{"compound": "ScVZn2", "space_group": "P4/mmm, tetragonal", "system": "opposite spins on successive (110) layers", "method": "LDA", "near-Fermi-level density of states (DOS, window half-width ≈ 0.4 eV) [states/eV per atom]": 0.928, "maximum local spin moment [μB]": 1.022}
{"compound": "Hf2TiN3", "space_group": "P-3m1, trigonal", "method": "PBE", "near-Fermi-level density of states (DOS, window half-width ≈ 0.4 eV) [states/eV per atom]": 0.345}
{"compound": "Li2Au3Cl6", "space_group": "C2/m", "system": "at 1.5 GPa", "method": "PBE", "remark": "doubtful", "near-Fermi-level density of states (DOS, window half-width ≈ 0.4 eV) [states/eV per atom]": 0.377}
{"compound": "TiMo3Se4Te4", "space_group": "Pm, monoclinic", "method": "rev-vdW-DF2", "near-Fermi-level density of states (DOS, window half-width ≈ 0.4 eV) [states/eV per atom]": 0.501}
{"compound": "ordered NbS0.5Se1.5", "space_group": "P-6m2, hexagonal", "method": "GFN1-xTB (tight binding)", "near-Fermi-level density of states (DOS, window half-width ≈ 0.4 eV) [states/eV per atom]": 1.063}
{"compound": "Mo3Ru3Al5", "space_group": "Cm, monoclinic", "method": "PBE", "near-Fermi-level density of states (DOS, window half-width ≈ 0.4 eV) [states/eV per atom]": 0.733}
{"compound": "NbAl5", "space_group": "R-3c, rhombohedral", "method": "PBE", "near-Fermi-level density of states (DOS, window half-width ≈ 0.4 eV) [states/eV per atom]": 0.297}
{"compound": "cobalt diantimonide", "space_group": "Pa-3, cubic", "method": "PBEsol", "near-Fermi-level density of states (DOS, window half-width ≈ 0.4 eV) [states/eV per atom]": 0.852, "total-energy difference E − E_Pnnm [meV atom⁻¹]": 145.3}
{"compound": "MgTi11Si8", "space_group": "P4/m", "method": "PBE", "near-Fermi-level density of states (DOS, window half-width ≈ 0.4 eV) [states/eV per atom]": 0.749}
{"compound": "Co3NiSi8", "space_group": "R-3m, rhombohedral", "system": "(0001) plane strained biaxially by -2%", "method": "PBEsol", "near-Fermi-level density of states (DOS, window half-width ≈ 0.4 eV) [states/eV per atom]": 0.256, "E_strain [meV atom⁻¹]": 11.62, "average of the two in-plane principal stresses (tension taken as positive) [GPa]": -7.488}
{"compound": "Ni11Ge2Se4", "space_group": "P4mm", "system": "-2.4% biaxial strain in the (001) plane", "method": "LDA", "near-Fermi-level density of states (DOS, window half-width ≈ 0.4 eV) [states/eV per atom]": 0.673}
{"compound": "RuPtCu2Al8", "space_group": "C2", "system": "+1% biaxial strain in the (001) plane", "method": "PBE", "near-Fermi-level density of states (DOS, window half-width ≈ 0.4 eV) [states/eV per atom]": 0.454, "E_strain [meV atom⁻¹]": 1.161, "average of the two in-plane principal stresses (tension taken as positive) [GPa]": 1.171}